First-principles data

monoclinic W2S2SeTe (#8), atomically thin sheet, 1 layer by r²SCAN (remark: doubtful) -> ionization potential 5.61 eV
SnGe4Si (Cm), (010) surface, 8.2 Å film, hydrogen-capped by r2SCAN+D3(BJ) -> ionization potential 4.60 eV
HfTi2GeO8 (Immm), (010) surface, 9.7 Å film by r²SCAN -> ionization potential 7.56 eV
trigonal CoBaO2 (10-10) (#152), 11.5 Å film by HSE06 -> ionization potential 4.09 eV
tetragonal FeCd4OSe4 (100) (#82), 4.5 Å film by r²SCAN -> ionization potential 5.23 eV
trigonal CoSrAsO6 (11-20) (#149), 7.3 Å film by r²SCAN -> ionization potential 7.12 eV
monoclinic B3PAsSb (010) (#8), 6.8 Å film by PBEsol+D3(BJ) -> ionization potential 5.23 eV
tetragonal RbCsBr2F2 (110) (#107), 11.8 Å film by r2SCAN+SOC -> ionization potential 5.91 eV
rhombohedral magnesium telluride (#166), atomically thin sheet, 1 layer by r2SCAN+D4 -> ionization potential 6.26 eV
triclinic H3CdSI3 (#1), atomically thin sheet, 1 layer by rVV10 (remark: doubtful) -> ionization potential 5.88 eV
tetragonal Al5PSb4 (100) (#82), 9.5 Å film by PBEsol -> ionization potential 4.64 eV
tetragonal Hg2SSe (110) (#122), 12.7 Å film by PBEsol -> ionization potential 5.35 eV
PdTeI2, atomically thin sheet by vdW-DF3-opt1 -> ionization potential 5.93 eV
CdBa2B2O6, (100)-oriented film, about 8 Å thick by PBEsol -> ionization potential 4.25 eV
monoclinic Sr5N2Se2 (100) (#12), 11.5 Å film by HSEsol -> ionization potential 3.82 eV
monoclinic Cd2Rb2OSe2 (010) (#12), 6.4 Å film by HSE06 -> ionization potential 5.01 eV
rhombohedral SnInTe (#166), atomically thin sheet, 2 layers by r2SCAN+D3(BJ) -> ionization potential 4.90 eV
PbZrF6, (110) film, about 9 Å thick by r²SCAN -> ionization potential 8.81 eV
WSTe, sheet by HSE06 -> ionization potential 5.34 eV
rhombohedral scandium sesquitelluride (0001) (#167), 9.9 Å film by HISS -> ionization potential 6.21 eV
tetragonal NiRuTi2Sb2 (110) (#122), 8.5 Å film by TASK -> ionization potential 3.91 eV
tetragonal MoAgLiO4 (100) (#82), 10.1 Å film by r2SCAN+rVV10 -> ionization potential 7.10 eV
rhombohedral TlLiKSb (11-20) (#160), 4.7 Å film by r²SCAN -> ionization potential 3.82 eV
GaInSTe, atomically thin sheet by HSE06 (remark: doubtful) -> ionization potential 6.50 eV
orthorhombic ScSCl (#59), atomically thin sheet, 1 layer by TPSS -> ionization potential 6.77 eV
monoclinic Zn2CdS3 (010) (#9), 5.9 Å film by PBEsol -> ionization potential 5.84 eV
cubic PtRb2H6 (110) (#225), 11.9 Å film by sX-LDA -> ionization potential 5.95 eV
monoclinic Sn3ZrS7Se (#6), atomically thin sheet, 2 layers by LDA -> ionization potential 6.29 eV
orthorhombic ZnHgS2 (010) (#26), 13.8 Å film by TASK -> ionization potential 5.93 eV
monoclinic Zn2HgSe3 (010) (#9), 6.2 Å film by LDA -> ionization potential 5.67 eV
orthorhombic AlIn2P3 (110) (#36), 11.9 Å film by HSE06 -> ionization potential 5.86 eV
rhombohedral In4PSb3 (11-20) (#160), 9.0 Å film by r²SCAN -> ionization potential 4.93 eV